Relaxed structures from a DFT study of Pt on Si's site next to S on Si's site in Si (Fd-3m)

They can include metastable forms, forms that only their symmetry keeps from distorting, and reference structures, such as a clean host or a free molecule. Many lattices were held, and may come from another functional. Learned potentials proposed many of the starting structures, and made any amorphous part.

A supercell with the defect (1 Pt, 1 S and 214 Si atoms, charge -2), relaxed in r2SCAN:
216
Lattice="16.3327 0 0 0 0 16.3327 0 -16.3327 0" pbc="T T T"
Si 6.125 -15.657 0.683
Si 11.565 -15.709 0.688
Si 3.424 -12.913 0.691
Si 8.856 -12.94 0.681
Si 14.3 -12.95 0.671
Si 0.676 -10.207 0.682
Si 6.156 -10.177 0.683
Si 11.574 -10.205 0.68
Si 3.392 -7.474 0.683
Si 14.288 -7.467 0.686
Si 8.915 -7.413 0.678
Si 0.625 -4.764 0.686
Si 6.119 -4.751 0.682
Si 11.793 -4.541 0.654
Si 3.363 -2.015 0.677
Si 8.865 -2.045 0.687
S 15.924 -0.687 0.717
Si 0.933 -15.402 0.932
Si 12.935 -1.011 1.713
Si 15.346 -3.407 1.75
Si 10.224 -14.312 2.035
Si 2.033 -11.568 2.05
Si 7.495 -11.57 2.042
Si 12.933 -11.583 2.031
Si 4.762 -8.839 2.041
Si 10.208 -8.842 2.039
Si 15.644 -8.841 2.038
Si 2.021 -6.106 2.036
Si 7.485 -6.12 2.039
Si 12.899 -6.112 2.036
Si 4.738 -3.39 2.03
Si 10.222 -3.434 2.035
Si 7.491 -0.689 2.039
Si 4.769 -14.3 2.054
Si 15.652 -14.218 2.13
Si 2.125 -0.665 2.17
Si 14.237 -15.821 3.203
Si 0.543 -2.118 3.245
Si 8.85 -15.658 3.401
Si 11.576 -12.95 3.397
Si 6.13 -12.93 3.405
Si 3.403 -10.206 3.403
Si 8.854 -10.209 3.402
Si 14.29 -10.213 3.399
Si 0.676 -7.483 3.401
Si 6.126 -7.482 3.401
Si 11.566 -7.488 3.394
Si 3.386 -4.758 3.401
Si 8.845 -4.767 3.394
Si 14.288 -4.778 3.362
Si 6.119 -2.044 3.4
Si 11.568 -2.044 3.351
Si 3.476 -15.653 3.5
Si 0.677 -12.879 3.474
Si 12.955 -14.383 4.665
Si 15.645 -6.115 4.748
Si 1.97 -3.39 4.697
Si 12.918 -3.417 4.722
Si 10.225 -0.691 4.741
Si 15.627 -0.715 4.674
Si 2.046 -14.287 4.786
Si 7.494 -14.295 4.766
Si 4.763 -11.57 4.765
Si 10.222 -11.573 4.759
Si 15.644 -11.539 4.805
Si 2.039 -8.842 4.763
Si 7.489 -8.846 4.765
Si 12.927 -8.846 4.756
Si 4.763 -6.115 4.76
Si 10.203 -6.131 4.757
Si 7.487 -3.407 4.755
Si 4.81 -0.693 4.822
Si 0.65 -15.684 6.074
Si 11.576 -15.658 6.1
Si 14.275 -12.976 6.082
Si 3.405 -12.926 6.141
Si 8.855 -12.93 6.124
Si 0.679 -10.192 6.145
Si 6.126 -10.208 6.126
Si 11.575 -10.207 6.126
Si 3.404 -7.481 6.123
Si 8.85 -7.485 6.132
Si 14.291 -7.484 6.115
Si 0.677 -4.765 6.112
Si 6.128 -4.761 6.127
Si 11.568 -4.765 6.108
Si 3.371 -2.059 6.099
Si 14.282 -2.052 6.083
Si 8.853 -2.043 6.111
Si 6.153 -15.653 6.157
Si 4.769 -14.291 7.496
Si 10.221 -14.297 7.477
Si 15.645 -14.313 7.457
Si 2.042 -11.562 7.496
Si 7.491 -11.568 7.487
Si 12.932 -11.586 7.472
Si 4.766 -8.843 7.488
Si 10.216 -8.843 7.495
Si 15.645 -8.843 7.489
Si 2.039 -6.12 7.483
Si 7.491 -6.119 7.496
Si 12.924 -6.126 7.476
Si 4.756 -3.405 7.481
Si 10.206 -3.409 7.476
Si 15.639 -3.405 7.465
Si 2.021 -0.688 7.461
Si 7.502 -0.689 7.495
Si 12.929 -0.695 7.463
Si 3.39 -15.663 8.831
Si 8.85 -15.656 8.84
Si 14.284 -15.666 8.833
Si 0.669 -12.942 8.829
Si 11.572 -12.93 8.848
Si 0.678 -7.496 8.837
Si 14.283 -4.766 8.837
Si 0.668 -2.05 8.835
Si 11.566 -2.049 8.835
Si 6.13 -12.928 8.855
Si 3.405 -10.203 8.856
Si 8.851 -10.206 8.853
Si 14.285 -10.205 8.856
Si 6.128 -7.483 8.854
Si 11.573 -7.476 8.863
Si 3.405 -4.765 8.851
Si 8.857 -4.76 8.864
Si 6.136 -2.048 8.86
Si 2.036 -14.295 10.195
Si 7.495 -14.291 10.209
Si 12.927 -14.302 10.202
Si 4.768 -11.565 10.215
Si 10.215 -11.563 10.215
Si 15.647 -11.581 10.203
Si 2.043 -8.84 10.213
Si 7.493 -8.84 10.217
Si 12.937 -8.818 10.243
Si 15.641 -6.152 10.181
Si 4.772 -6.12 10.219
Si 10.227 -6.107 10.239
Si 2.031 -3.409 10.202
Si 7.518 -3.397 10.248
Si 12.921 -3.409 10.206
Si 4.753 -0.687 10.202
Si 10.191 -0.691 10.19
Si 15.636 -0.697 10.203
Si 0.671 -15.659 11.549
Si 11.53 -15.662 11.53
Si 0.671 -4.815 11.521
Si 6.125 -15.659 11.558
Si 3.398 -12.934 11.564
Si 8.852 -12.926 11.578
Si 14.29 -12.944 11.574
Si 0.674 -10.21 11.561
Si 6.129 -10.203 11.578
Si 11.572 -10.198 11.585
Si 3.407 -7.48 11.582
Si 8.854 -7.477 11.582
Si 14.283 -7.426 11.63
Si 6.134 -4.76 11.589
Si 11.586 -4.747 11.624
Si 14.275 -2.057 11.571
Si 3.388 -2.044 11.572
Si 8.91 -2.05 11.634
Si 4.765 -14.297 12.923
Si 10.209 -14.297 12.929
Si 15.645 -14.324 12.931
Si 2.038 -11.568 12.926
Si 7.493 -11.56 12.939
Si 12.931 -11.576 12.936
Si 4.773 -8.839 12.941
Si 15.65 -8.845 12.925
Si 2.035 -6.121 12.932
Si 15.619 -3.515 12.869
Si 4.753 -3.401 12.939
Si 2.003 -0.69 12.925
Si 7.486 -0.684 12.926
Si 12.834 -0.706 12.888
Si 10.227 -8.819 12.952
Si 7.514 -6.105 12.954
Si 12.977 -6.007 13.058
Si 10.328 -3.357 13.059
Si 14.204 -15.688 14.202
Si 0.607 -2.124 14.17
Si 3.403 -15.675 14.274
Si 8.846 -15.664 14.286
Si 0.665 -12.932 14.28
Si 6.126 -12.931 14.295
Si 11.579 -12.947 14.303
Si 3.402 -10.205 14.297
Si 8.858 -10.192 14.3
Si 14.287 -10.204 14.292
Si 0.667 -7.484 14.287
Si 6.134 -7.466 14.302
Si 11.584 -7.437 14.315
Si 3.37 -4.737 14.309
Si 8.896 -4.748 14.317
Si 6.127 -2.045 14.294
Si 14.251 -4.555 14.518
Si 11.776 -2.078 14.52
Si 15.025 -1.281 15.245
Si 2.09 -14.253 15.608
Si 15.64 -6.111 15.631
Si 10.217 -0.69 15.631
Si 7.491 -14.297 15.652
Si 12.926 -14.339 15.659
Si 10.214 -11.571 15.652
Si 15.647 -11.568 15.651
Si 4.787 -11.546 15.661
Si 2.035 -8.839 15.653
Si 7.53 -8.797 15.664
Si 12.934 -8.833 15.656
Si 4.751 -6.108 15.652
Si 10.337 -5.996 15.713
Si 1.966 -3.378 15.653
Si 7.498 -3.398 15.657
Si 4.761 -0.686 15.654
Pt 13.455 -2.869 16.163
